transition-state theory on ωB97M-V//r²SCAN+rVV10 run on otherwise H-saturated Si(001)(2×1), reaction SiH3CH3(g) → SiH2CH3* + H* (dissociative adsorption) at the two atoms of one dimer (bare Ge and bare Ge), in-plane supercell area 2.36 nm² (remark: r2SCAN+rVV10 missed its lab check on barriers) finished: lg(r/s⁻¹) per free surface site, gas → TS, 1 Torr, 400 °C = 0.4, lg(r/s⁻¹) per free surface site, gas → TS, 1 Torr, 600 °C = 0.8, lg(r/s⁻¹) per free surface site, gas → TS, 1 Torr, 800 °C = 1.1, lg(r/s⁻¹) per free surface site, gas → TS, 1 Torr, 1000 °C = 1.3, log10 of the surface reaction rate constant in s⁻¹, starting from the adsorbed state, at 400 °C = 7.2, log10 of the surface reaction rate constant in s⁻¹, starting from the adsorbed state, at 600 °C = 8.3
transition-state theory on r²SCAN+rVV10 run on otherwise H-covered Ge(110), reaction Si2H6(g) → Si2H5* + H* (dissociative adsorption) at two bonded surface atoms (bare Ge and bare Ge), 1.36 nm² cell (remark: this method missed its lab check on barriers) finished: lg(r/s⁻¹) per free surface site, gas → TS, 1 Torr, 300 °C = -0.9, lg(r/s⁻¹) per free surface site, gas → TS, 1 Torr, 400 °C = -0.5, lg(r/s⁻¹) per free surface site, gas → TS, 1 Torr, 500 °C = -0.2, log10 of the surface reaction rate constant in s⁻¹, starting from the adsorbed state, at 300 °C = 6.2, log10 of the surface reaction rate constant in s⁻¹, starting from the adsorbed state, at 400 °C = 7.1, log10 of the surface reaction rate constant in s⁻¹, starting from the adsorbed state, at 500 °C = 7.7
transition-state theory on ωB97M-V//r²SCAN+rVV10 with a CCSD(T) cluster correction run on dimer-reconstructed Si(100)-(2×1) surface with each dimer atom capped by one H, etch step (*Si)2(*SiH)SiH + H2O(g) → (*Si)(*SiH)SiH(OH) + *SiH (H2O breaking the Si-Si back bond), 1.18 nm² slab cell (remark: r2SCAN+rVV10 missed its lab check on barriers) finished: log10 of the pseudo-first-order rate constant in s⁻¹ per free site, from the gas at 1 Torr and 25 °C = -23.7, log10 of the pseudo-first-order rate constant in s⁻¹ per free site, from the gas at 1 Torr and 250 °C = -12.5, log10 of the pseudo-first-order rate constant in s⁻¹ per free site, from the gas at 1 Torr and 600 °C = -6.5, log10 of the surface reaction rate constant in s⁻¹ at 25 °C, from the adsorbed state = -18.1, log10 of the surface reaction rate constant in s⁻¹ at 250 °C, from the adsorbed state = -5.6
transition-state theory on rev-vdW-DF2//r²SCAN+rVV10 run on β-Si3N4(0001) with surface densities of 6.0 NH2/nm² and 6.0 NH/nm², etch step (*N)2(*NH)SiF + CHF3(g) → (*N)2SiF2 + *NH(CHF2) (CHF3 breaking the Si-N back bond (to *NH)), 1.50 nm² slab cell (remark: r2SCAN+rVV10 missed its lab check on barriers) finished: log10 of the pseudo-first-order rate constant in s⁻¹ per free site, from the gas at 1 Torr and 25 °C = -68.8, log10 of the pseudo-first-order rate constant in s⁻¹ per free site, from the gas at 1 Torr and 250 °C = -39.1, log10 of the pseudo-first-order rate constant in s⁻¹ per free site, from the gas at 1 Torr and 600 °C = -23.1, log10 of the surface reaction rate constant in s⁻¹ at 25 °C, from the adsorbed state = -62.3, log10 of the surface reaction rate constant in s⁻¹ at 250 °C, from the adsorbed state = -31.0, log10 of the surface reaction rate constant in s⁻¹ at 600 °C, from the adsorbed state = -14.3
transition-state theory on rev-vdW-DF2//r²SCAN+rVV10 run on (0001)-oriented α-quartz (SiO2) with 9.7 × 10¹⁴ geminal surface hydroxyls per cm², etch step (*O)Si(OH)3 + H2O(g) → *OH + Si(OH)4(g) (H2O breaking the last Si-O back bond, with a neighbouring group of the surface as the proton's relay; once the site has reacted with 1 H2O), A_cell = 1.44 nm² (remark: r2SCAN+rVV10 missed its lab check on barriers; a higher saddle may lie on the way) finished: common logarithm of the rate in s⁻¹ per empty site for crossing the barrier from the gas at 1 Torr and 25 °C = -16.5, common logarithm of the rate in s⁻¹ per empty site for crossing the barrier from the gas at 1 Torr and 250 °C = -9.0, common logarithm of the rate in s⁻¹ per empty site for crossing the barrier from the gas at 1 Torr and 600 °C = -5.0, log10 k (k in s⁻¹, reaction from the adsorbed state, 25 °C) = -15.6, log10 k (k in s⁻¹, reaction from the adsorbed state, 250 °C) = -3.8, log10 k (k in s⁻¹, reaction from the adsorbed state, 600 °C) = 2.4
transition-state theory on HSE06-D3(BJ)//r²SCAN+rVV10 run on 4H-SiC(0001):H, reaction Al(CH3)3(g) + H* → Al(CH3)2* + CH4(g) (exchange with a surface group; the two bonds swap partners) at a surface Si atom, in-plane supercell area 0.98 nm² (remark: not checked against measurements) finished: lg(r/s⁻¹) per free surface site, gas → TS, 1 Torr, 1100 °C = -4.3, lg(r/s⁻¹) per free surface site, gas → TS, 1 Torr, 1350 °C = -3.6, lg(r/s⁻¹) per free surface site, gas → TS, 1 Torr, 1600 °C = -3.0, log10 of the surface reaction rate constant in s⁻¹, starting from the adsorbed state, at 1100 °C = 5.2, log10 of the surface reaction rate constant in s⁻¹, starting from the adsorbed state, at 1350 °C = 6.0, log10 of the surface reaction rate constant in s⁻¹, starting from the adsorbed state, at 1600 °C = 6.7
transition-state theory on HSE06-D3(BJ)//r²SCAN+rVV10 run on (0001) surface of GaN, hydrogen-terminated away from the reaction site, reaction Ga(CH3)3(g) + NH2* → NH(Ga(CH3)2)* + CH4(g) (exchange with a surface group; the two bonds swap partners) at a surface Ga atom, θ_H = 0.75 ML, neighbouring Ga site occupied by H, cell area 1.05 nm² (remark: not checked against measurements; other bonds change too; the surface rearranged as it relaxed) finished: lg(r/s⁻¹) per free surface site, gas → TS, 1 Torr, 700 °C = -0.9, lg(r/s⁻¹) per free surface site, gas → TS, 1 Torr, 900 °C = -0.6, lg(r/s⁻¹) per free surface site, gas → TS, 1 Torr, 1100 °C = -0.5
transition-state theory on rev-vdW-DF2//r²SCAN+rVV10 run on AlN(10-10), with one OH on each top Al and one H on each top N, etch step *Al + *OH + HF(g) → *Al-F + H2O(g) (HF turning OH into H2O), 0.93 nm² cell (remark: not checked against measurements; the surface is metastable, as it has a lower form) finished: common logarithm of the rate in s⁻¹ per empty site for crossing the barrier from the gas at 1 Torr and 600 °C = 4.3, log10 k (k in s⁻¹, reaction from the adsorbed state, 25 °C) = 7.8, log10 k (k in s⁻¹, reaction from the adsorbed state, 250 °C) = 9.7, log10 k (k in s⁻¹, reaction from the adsorbed state, 600 °C) = 10.7
transition-state theory on r²SCAN+rVV10 run on TiN(111), with a full layer of NH in the places of the next N, reaction N-TiCl3* + NH3 → N-TiCl2(NH2)* + HCl (co-reactant's ligand exchange; following N-H* + TiCl4 → N-TiCl3* + HCl; the grafted Ti is bonded to one N and two NH of the surface), in-plane supercell area 0.93 nm² (remark: this method missed its lab check on barriers; a lower path may exist; the products lie above the transition state) finished: lg(r/s⁻¹) per free surface site, gas → TS, 1 Torr, 100 °C = -8.3, lg(r/s⁻¹) per free surface site, gas → TS, 1 Torr, 200 °C = -5.9, lg(r/s⁻¹) per free surface site, gas → TS, 1 Torr, 300 °C = -4.3, lg(r/s⁻¹) per free surface site, gas → TS, 1 Torr, 400 °C = -3.1, log10 of the surface reaction rate constant in s⁻¹, starting from the adsorbed state, at 100 °C = -6.9, log10 of the surface reaction rate constant in s⁻¹, starting from the adsorbed state, at 200 °C = -2.7
transition-state theory on rev-vdW-DF2//r²SCAN+rVV10 run on clean (010) facet of NiSi (space group No. 62, Pnma setting, b shortest), etch step CH3F(g) → CH3 (on 2 Ni) + F (on 1 Si) (CH3F breaking its C-F bond), 1.13 nm² slab cell (remark: not checked against measurements; the surface is metastable, as it has a lower form) finished: log10 of the pseudo-first-order rate constant in s⁻¹ per free site, from the gas at 1 Torr and 25 °C = -1.9, log10 of the pseudo-first-order rate constant in s⁻¹ per free site, from the gas at 1 Torr and 250 °C = 0.1, log10 of the pseudo-first-order rate constant in s⁻¹ per free site, from the gas at 1 Torr and 600 °C = 1.4, log10 of the surface reaction rate constant in s⁻¹ at 25 °C, from the adsorbed state = 5.1, log10 of the surface reaction rate constant in s⁻¹ at 250 °C, from the adsorbed state = 8.2